Calculated properties

| formula | symmetry | system | theory | remark | surface energy γ [J m-2] |
|---|---|---|---|---|---|
| monoclinic LaCa5N4 | C2/m, monoclinic | (010)-oriented surface, 3.6 Å slab | r²SCAN+SOC | doubtful: it includes the strain energy of another functional's geometry | 0.83 |
| tetragonal CrMo3Nb4 | P4/mmm, tetragonal | (110)-oriented surface, 11.2 Å slab | PBEsol | - | 2.80 |
| monoclinic B5As3Sb2 | C2, monoclinic | (100)-oriented surface, 3.9 Å slab | r²SCAN+D3(BJ) | - | 1.73 |
| Ag3CuAl2 | P4mm | (110) surface, 8.6 Å film | PBEsol | - | 1.11 |
| tetragonal MoV8 | I4/mmm, tetragonal | (100)-oriented surface, 17.9 Å slab | HISS | doubtful: it includes the strain energy of another functional's geometry | 2.67 |
| triclinic Ni2SeTe2 | P-1, triclinic | (001)-oriented surface, 5.0 Å slab | r2SCAN | - | 0.24 |
| tetragonal Zn4PtLa5 | P4/mmm, tetragonal | (101)-oriented surface, 14.5 Å slab | PBEsol | doubtful: the cell, or its vacuum, may be too small for this result | 0.99 |
| rhombohedral Zn2HgBeS4 | R3m, rhombohedral | (11-20)-oriented surface, 3.8 Å slab | vdW-DF2 | doubtful: it includes the strain energy of another functional's geometry | 0.22 |
| orthorhombic Zn2NiSc3 | Cmmm, orthorhombic | (100)-oriented surface, 11.6 Å slab | N12 | doubtful: it includes the strain energy of another functional's geometry | 1.38 |
| tetragonal Sn3AlCa4 | I4/mcm, tetragonal | (101)-oriented surface, 13.3 Å slab | r²SCAN+SOC | doubtful: it includes the strain energy of another functional's geometry | 0.83 |
| cubic Mo3Ti | Fm-3m, cubic | (110)-oriented surface, 6.6 Å slab | LDA | doubtful: it includes the strain energy of another functional's geometry | 3.18 |
| WMo9 | P4/mmm | (110) surface, 6.6 Å film | r²SCAN+SOC | doubtful: it includes the strain energy of another functional's geometry | 3.15 |
| Rh3Sn4 | C2/m | (100) surface, 18.8 Å film | PBEsol | - | 1.67 |
| tetragonal Mo4W2Ta | I4mm, tetragonal | (110)-oriented surface, 4.5 Å slab | PET-MAD-S 1.6 (machine-learned potential) | - | 3.02 |
| orthorhombic GeO2 | Pnma, orthorhombic | (001)-oriented surface, 12.2 Å slab | optB86b-vdW | doubtful: it includes the strain energy of another functional's geometry | 1.48 |
| FeBi2F8 | C2/m | (010) surface, 11.0 Å film | HISS | doubtful: it includes the strain energy of another functional's geometry | 0.40 |
| Sc6PtSe5 | C2/m | (010) surface, 5.7 Å film | PBEsol | - | 1.00 |
| Hf2CoN2 | I4/mmm | (001) surface, 5.8 Å film | LDA | doubtful: it includes the strain energy of another functional's geometry | 1.95 |
| monoclinic ordered Mg0.2Cd0.6Hg0.2Te | Cm, monoclinic | (010)-oriented surface, 9.2 Å slab | r2SCAN | - | 0.26 |
| β-USi2 | P6/mmm, hexagonal | (11-20)-oriented surface, 4.0 Å slab | PBEsol+SOC | doubtful: differences from other cells or methods may come from unequal k-meshes, smearings or other settings | 1.60 |
| hexagonal RhMg2Si | P63/mmc, hexagonal | (11-20)-oriented surface, 10.4 Å slab | HSE03 | doubtful: it includes the strain energy of another functional's geometry | 1.39 |
| orthorhombic BiRh6Mg5 | Cmmm, orthorhombic | (010)-oriented surface, 13.2 Å slab | HISS | doubtful: it includes the strain energy of another functional's geometry | 1.81 |
| Hf4RhCu | P4/mmm | (101) surface, 12.2 Å film | PET-OMAD-S (machine-learned potential) | - | 2.17 |
| tetragonal PtRh | P4/nmm, tetragonal | (100)-oriented surface, 10.9 Å slab | r2SCAN | - | 2.40 |